Computed values

formula, space group, system, functional, frequency of the lowest Γ-point optical mode (negative values denote imaginary frequencies) [cm^-1]
AgAlCa2Te4, "I-42m, no. 121", -, MACE-MPA-0 (machine-learned potential), 16.68
ClHLi2, "R-3m, no. 166", +1% biaxial strain in the (0001) plane, PET-OMat-S (machine-learned potential), 161.6
CrMo4Sc, "C2/m, no. 12", -, PET-OMat-S (machine-learned potential), 135.3
AgGaSe4Zn2, "Amm2, no. 38", -, MACE-MPA-0 (machine-learned potential), 22.87
CoFe2Zn, "P4mm, no. 99", -, MACE-MPA-0 (machine-learned potential), 164.6
Co4Sn, R-3m, -, PET-OMat-S (machine-learned potential), 64.14
Sn3Si6C, Imm2, -, PET-OMAD-S (machine-learned potential), 49.46
Bi4CdPd3Sr2, "P-4m2, no. 115", -, PET-MAD-S 1.6 (machine-learned potential), -34.13
FeCu2Au, R-3m, -, EAM (force field), 52.23
PbTaY, "P4/nmm, no. 129", -, PET-MAD-S 1.6 (machine-learned potential), 55.00
W4Nb5, P-3m1, -, PET-MAD-S 1.6 (machine-learned potential), 79.94
Ba2GaSe4, P21/c, -, DFT (PBEsol), 21.72